DFT results

[DFT-PBEsol] CsRbLi₂Br₄ [Imm2]: mean electronic relative permittivity = 2.859, long-wavelength refractive index (mean over directions) = 1.691